Simulation summary

monoclinic intermetallic Sr2Pt2GaAl (C2/c), Al_i^{×}, 24-atom cell / PBEsol / greatest distance moved by any host atom 0.546 Å
monoclinic In3GaSe2S2 (Cm) / PET-MAD-S 1.6+D3(BJ) (machine-learned potential) / heat of formation -0.7 eV/atom